elementary step COOH* → CO* + OH* on Si-terminated PtSi(011) (b < a < c setting); optB88-vdW//rev-vdW-DF2 (remark: not checked against measurements); energy change of the surface reaction, each species adsorbed on its own: -0.79 eV
the gas-phase dissociative electron attachment e⁻ + Sc(SH)2 → Sc(SH) + SH⁻; ωB97M-V//ωB97X-D3(BJ) (remark: not checked against measurements; a ground state's spin is unsure; spin-contaminated); thermodynamic threshold energy at 0 K: 1.47 eV
Pd2B [Pnnm, no. 58]; r2SCAN with spin–orbit coupling + Boltzmann transport (remark: the same calculation in r2SCAN missed its lab check); electron-phonon resistivity at 673 K along [100]: 25.3 μΩ cm; b-axis phonon-limited resistivity at 673 K: 18.9 μΩ cm; electron-phonon resistivity at 673 K along [001]: 55.1 μΩ cm; direction-averaged phonon-limited resistivity at 673 K: 27.1 μΩ cm
reaction H2* → 2 H* on Al/Sc-terminated Al3Sc(111) precovered with 13.8 N per nm², A = 1.16 nm²; RPBE//rev-vdW-DF2 (remark: the surface itself rearranges; counts from the reactant's rearranged layer; the layer is metastable); transition-state energy relative to the gas-phase reactant: 0.99 eV
TS2 structure for aqueous-phase Ge–Si scission of Ge(SiH3)(OH)2-SiH3 (a molecular model of SiGe) by the H2F3⁻ anion, 3 further explicit waters, etchant at 1 mol/L, direct path with no adduct; at this point: 2 H transfers; B3LYP-D4/C-PCM; d(Ge–Si) for the bond to the leaving group: 5.221 Å; imaginary frequency magnitude: 965 cm^-1
reaction MoHCp(CO)3(g) + 3/4 CH3OH(g) → Mo(s) + CpH(g) + 3/8 CH2CHCCH(g) + 3/2 CO2(g) + 3/4 HCHO(g); ωB97M(2) with measured sublimation enthalpies (remark: the same calculation in ωB97M-V missed its lab check); ΔH_rxn(298 K): 0.94 eV
hydroxylated monoclinic ZrO2(-111) with 4.5 bridging OH nm⁻², reaction Ru(tmm)(CO)3 → Ru(tmm)(CO)2* + CO (Ru(tmm)(CO)3 = tricarbonyl(trimethylenemethane)ruthenium) at a full inhibitor layer of aniline (bound by aniline + OH* → C6H6N* + H2O; 2.3 per nm²), 1.33 nm² surface unit cell, gas-phase pressure of 10 Pa; transition-state theory on ωB97M-V//r2SCAN+rVV10 (remark: not checked against measurements; other bonds change too; with estimated vibrations); base-10 logarithm of the per-site net rate in s⁻¹ at 150 °C, assuming no competing reactions: -16.7; base-10 logarithm of the per-site net rate in s⁻¹ at 250 °C, assuming no competing reactions: -13.7; base-10 logarithm of the per-site net rate in s⁻¹ at 350 °C, assuming no competing reactions: -11.6
gaseous CoS2, name: cobalt disulfide; binary-encounter-Bethe (BEB) theory on Hartree-Fock orbitals with an ωB97M-V threshold (remark: not checked against measurements; Hartree-Fock's electronic state may differ from DFT's; a ground state's spin is unsure); total cross section for ionization by electron impact at 70 eV: 10.3 Å²; total cross section for ionization by electron impact at 100 eV: 9.71 Å²; total cross section for ionization by electron impact at 200 eV: 7.57 Å²; total cross section for ionization by electron impact at 500 eV: 4.50 Å²; total cross section for ionization by electron impact at 1000 eV: 2.76 Å²
clean Si(001)-(2×1), reaction Si3H8(g) → SiH(SiH3)2* + H* (dissociative adsorption) at the two atoms of one dimer (bare Ge and bare Ge), surface supercell of 2.36 nm²; transition-state theory on RPBE//r2SCAN+rVV10 (remark: r2SCAN+rVV10 missed its lab check on barriers); common logarithm of the barrier-crossing frequency per free site, in s⁻¹, from the gas at 1 Torr and 400 °C: -5.4; common logarithm of the barrier-crossing frequency per free site, in s⁻¹, from the gas at 1 Torr and 600 °C: -4.2; common logarithm of the barrier-crossing frequency per free site, in s⁻¹, from the gas at 1 Torr and 800 °C: -3.3; common logarithm of the barrier-crossing frequency per free site, in s⁻¹, from the gas at 1 Torr and 1000 °C: -2.7
InP [F-43m, no. 216], tensile axis ∥ [110], all other σij = 0; RPBE (remark: not checked against measurements); engineering strain at the peak of the tensile stress–strain curve: 25 %
OH-terminated amorphous HfO2 (6.7 OH nm⁻²), reaction O-H* + SiMe2(nBu)(NMe2) → O-SiMe2(nBu)* + HNMe2 (SiMe2(nBu)(NMe2) = butyl(dimethylamino)dimethylsilane), 1.19 nm² surface unit cell, gas-phase pressure of 10 Pa; transition-state theory on r2SCAN+rVV10 (remark: not checked against measurements; one patch of a glass that a learned potential made); Arrhenius activation energy for desorption of the gaseous product at 250 °C: 0.75 eV; log10 of the pre-exponential factor for product desorption in s⁻¹ at 250 °C: 16.5; common logarithm of k_des in s⁻¹ for the volatile product at 250 °C: 9.3
N vacancy close to the Al0.25Ga0.75N(0001)/Al2O3 interface, Ga-face (0001) Al0.25Ga0.75N/Al2O3 interface 1, 4.0 Å on the Al0.25Ga0.75N side, bonded to 2 Al + 2 Ga; TASK (remark: one site in one model; the same calculation in HSE06 missed its lab check); Fermi level position above the Al0.25Ga0.75N VBM where the stable charge state changes between +3 and +1: 0.00 eV; Fermi level position above the Al0.25Ga0.75N VBM where the stable charge state changes between +1 and 0: 2.92 eV; Fermi level position above the Al0.25Ga0.75N VBM where the stable charge state changes between 0 and -1: 3.18 eV
solid Ru(C10H14)(C10H8) (C10H14 has SMILES CC1=CCC2C=CCC1C2, C10H8 has SMILES c1ccc2ccccc2c1), crystalline molecular solid, P21/c symmetry, primitive-cell Z = 4; rev-vdW-DF2 (remark: this method missed its lab check on differences between like compounds; this functional's sublimation energies depend on the pseudopotentials); static sublimation energy without vibrational contributions: 128.0 kJ/mol; ΔH_subl at 298 K (est., static energy less 2RT): 123.0 kJ/mol; cohesive energy of the crystal relative to unrelaxed molecules: 131.0 kJ/mol; molecular relaxation energy (gas-phase minimum minus isolated molecule at its crystal geometry): -3.0 kJ/mol
transition state of the gas-phase reaction MoO2Br2 + Si(NH2)4 → MoO2(NHSi(NH2)3)Br + HBr, singlet path; second reactant: a molecular model of an amino group; surface modeled: silicon nitride; ωB97X-D3(BJ) (remark: another of the model's groups binds in the highest saddle, which may lie too low); imaginary frequency magnitude: 267 cm^-1; internuclear distance R(Mo–N) of the additional bond between the two reactant fragments: 2.34 Å; Mayer bond order (MBO) of the additional Mo–N bond linking the reactants: 0.43; q_Hirshfeld (first reactant fragment): -0.23 e
zinc-blende GaSb, interstitial copper; DD-RSH-CAM (remark: a lower state may be missing; the guest may have taken a host atom's site; this method missed its lab check); lowest stable charge state: -1 e
wurtzite AlN with 16.7% Ca and 8.33% Ta on the cation sublattice, cell relaxed to zero stress, single Al36Ca8Ta4N48 SQS, lowest-energy polarization inversion path found with no imposed uniformity, 48 f.u.; r²SCAN (remark: not checked against measurements); switching barrier Eb: 67.8 meV per formula unit
dissociation of GeHI2⁻ into GeHI and I⁻ in the gas phase; ωB97M-V//ωB97X-D3(BJ) (remark: not checked against measurements); dissociation energy (T = 0 K): 1.65 eV
SiCl4 on MnP-type RhSi(011), Si-terminated, in the b < a < c axis setting; RPBE//rev-vdW-DF2 (remark: the same calculation in rev-vdW-DF2 missed its lab check); ΔE_ads (negative for stable adsorption): 0.28 eV; formation energy (gas-phase references: HCl, SiH4, H2): -2.47 eV
an isolated pair of neutral N and P atoms, lowest electronic state found, relative to the separate atoms; scalar-relativistic CCSD(T) (remark: not checked against measurements); V(r = 0.1 Å): 7978.4 eV; V(r = 0.125 Å): 5608.2 eV; V(r = 0.15 Å): 4152.7 eV; V(r = 0.2 Å): 2517.3 eV; V(r = 0.25 Å): 1633.1 eV; V(r = 0.3 Å): 1094.2 eV
gaseous TaOF, name: fluorooxotantalum; ωB97M-V without VV10//ωB97X-D3(BJ) (remark: spin-contaminated); dipole moment: 2.96 D
adsorbed TaCl4 on ε-TaN(10-11) (N termination); r2SCAN+rVV10//rev-vdW-DF2 (remark: the same calculation in rev-vdW-DF2 missed its lab check); ΔE_ads (negative for stable adsorption): -5.41 eV; formation energy relative to Ta(s), HCl(g) and H2(g): -7.96 eV
clean GaN(10-10), surface Ga atom (bonded to 3 N, and to Cl of the adsorbate; 0.1 Å below the adsorbate-free surface's top heavy atom; one of 3 alike) beside the adsorbed product of the step HfCl4 → HfCl3* + Cl*, surface coverage 1.01 nm⁻²; PBEsol ΔSCF on r2SCAN+rVV10 geometries (remark: its lab check passed, but had no case like this; its calibration, in a metal, may not carry over; the product may have lower forms); Ga 2p3/2 XPS peak position on a binding-energy scale zeroed at the adsorbate-free surface's vacuum level and calibrated with one measured line: 1121.85 eV
clean TiN(100), reaction [C4H9O3P]H* + MoOCl4 → [C4H9O3P]MoOCl3* + HCl at a full inhibitor layer of butylphosphonic acid (bound by BuPO3H2 → PC4H10O3* + ½ H2; 5.6 per nm²), less one molecule per cell,, supercell area of 1.78 nm²; optB88-vdW//r2SCAN+rVV10 (remark: not checked against measurements; the adsorbed precursor is ionized, so this holds only at about one per cell); ETS − EIS, with the adsorbed state as initial state (IS): 1.60 eV
dried amorphous SiO2 substrate with exposed, strained silicon sites and 1.4 × 10¹⁴ free OH groups per cm², Cl atom (in Cl5Si2; bonded to Si; one of 5 alike) of reacted Si2Cl6 (split into Cl5Si2 (on O) and Cl (on Si)), surface coverage 0.69 nm⁻²; PBEsol ΔSCF on r2SCAN+rVV10 geometries (remark: its lab check passed, but had no case like this; one small patch, and a learned potential made the glass; the surface is metastable, as it has a lower form; other products may be lower); Cl 2p3/2 XPS peak position on a binding-energy scale zeroed at the adsorbate-free surface's vacuum level and calibrated with one measured line: 205.82 eV
otherwise H-covered Si(001)-2×1, with its top layer of Ge, band of the twist of BH2 bonded to two Ge (mixed with the wag of H bonded to B and Ge; one mode per cell) at the reacting site after the step B2H6(g) → BH3* + BH3(g) (at the two atoms of one dimer (bare Ge and bare Ge)), simulation cell of 2.4 nm²; r2SCAN+rVV10 (remark: the product may have lower forms); contrib. of named motion to band: 59 %
formation of cyclo[C(CHC)CHCCHCHCH]* and H* from cyclo[C(CHC)CHCHCHCHCH]* on the Ru(0001) facet; r2SCAN+rVV10//rev-vdW-DF2 (remark: the same calculation in rev-vdW-DF2 missed its lab check); intrinsic activation energy of the surface step, from the adsorbed reactant: 0.88 eV
the gas-phase reaction Hf(NMe2)3(OEt) → Hf(NMe2)2(OEt) + NMe2; ωB97M(2)//PBE0-D3(BJ) (remark: not checked against measurements); bond dissociation enthalpy, ΔH_298: 394.0 kJ/mol
a-InGaZnO4, O atom (bonded to 1 In and 2 Ga; 3.19 Å from the defect) at interstitial H (charge -1; as H on metal; nearest metals In at 1.8 Å, In at 2.0 Å, Ga at 3.0 Å, Ga at 3.0 Å and In at 3.1 Å); HSE06 on r2SCAN geometries (remark: such values missed their lab check; a learned potential made the glass; usually not the lowest form at this charge; includes a lasting rearrangement of the glass); nuclear quadrupole coupling constant C_Q of ¹⁷O: 5.52 MHz
gas-phase dissociative electron attachment e⁻ + InMe(NHtBu) → InMe⁻ + NHtBu; r2SCAN-D4//ωB97X-D3(BJ) (remark: not checked against measurements); thermodynamic threshold energy at 0 K: 1.08 eV
O interstitial in amorphous Ga-Zn-O (Ga:Zn = 1:1), at a site where it rests at charge 0 as a peroxide ion, with O bonded to Ga at 1.98 Å, Zn at 2.15 Å, and O bonded to Ga at 1.92 Å, Zn at 1.98 Å, Zn at 2.15 Å; DD-PBE0 (remark: a learned potential made the glass; not checked against measurements, and a related check on crystals missed; one site in one model); (0/2-) level's depth below the conduction band minimum: 1.85 eV; (0/2-) level relative to the valence band maximum: 2.38 eV
bare W(110) surface relative to amorphous SiO2 with 4.1 OH nm⁻², initial uptake of dicarbonyl(cyclopentadienyl)cobalt with no inhibitor, at 10 Pa precursor; transition-state theory on r2SCAN+rVV10 (no better than guessing on published processes) (remark: this method missed its lab check on sticking probabilities; first steps on ideal surfaces, not a film's selectivity; one patch of a glass that a learned potential made; the slab has a lower form; this approach missed its lab check on selectivity; uptake on SiO2 may be too low; uptake on W(110) may be too high); log10 of the ratio of the uptake rate on W(110) to that on SiO2 at 150 °C: 17.9; log10 of the ratio of the uptake rate on W(110) to that on SiO2 at 250 °C: 15.4; log10 of the ratio of the uptake rate on W(110) to that on SiO2 at 350 °C: 13.6
HfSiO4 [I41/amd, no. 141], interstitial fluorine; DD-RSH-CAM (remark: the guest may have taken a host atom's site); shortest F–Si bond length, q = +3: 1.63 Å